crystal	case	theory	remark	result
bare (0001)-oriented α-Al2O3 substrate	ordered monolayer of the sulfonic acid C12H26O3S (R-SO3H → RSO3* + H*, R = dodecyl, H* on a surface anion), molecular coverage 2.56 nm⁻², 1 per periodic cell	rev-vdW-DF2	not checked against measurements	reaction energy per molecule (from the uncoated surface and the gas, negative if favourable) -3.72 eV; reaction energy per area (from the uncoated surface and the gas, negative if favourable) -9.5 eV/nm²
adsorbate-free Cu(111) surface	ordered monolayer of the carboxylic acid C12H25NO2 (R-COOH → RCOO* + ½ H2, R = 11-aminoundecyl), molecular coverage 5.21 nm⁻², 2 per periodic cell	BEEF-vdW on rev-vdW-DF2 geometries	not checked against measurements	reaction energy per molecule (from the uncoated surface and the gas, negative if favourable) -0.97 eV; work function of the uncoated surface 4.99 eV
unmodified HfO2(001) in the monoclinic phase	ordered monolayer of the phosphonic acid C18H39O3P (R-PO(OH)2 → RPO3H* + H*, R = octadecyl, H* on a surface anion), molecular coverage 3.79 nm⁻², 1 per periodic cell	rev-vdW-DF2	not checked against measurements	reaction energy per molecule (from the uncoated surface and the gas, negative if favourable) -4.87 eV; reaction energy per area (from the uncoated surface and the gas, negative if favourable) -18.5 eV/nm²
adsorbate-free Mo(110) surface	ordered monolayer of the carboxylic acid C13H26O2 (R-COOH → RCOO* + ½ H2, R = dodecyl), molecular coverage 3.58 nm⁻², 1 per periodic cell	optB88-vdW on rev-vdW-DF2 geometries	not checked against measurements; a carboxylate has bent over, and binds through its carbon too	reaction energy per molecule (from the uncoated surface and the gas, negative if favourable) -3.74 eV
adsorbate-free W(110) surface	ordered monolayer of the carboxylic acid C11H5F17O2 (R-COOH → RCOO* + ½ H2, R = 1H,1H,2H,2H-perfluorodecyl), molecular coverage 2.83 nm⁻², 1 per periodic cell	optB88-vdW on rev-vdW-DF2 geometries	not checked against measurements	reaction energy per molecule (from the uncoated surface and the gas, negative if favourable) -3.32 eV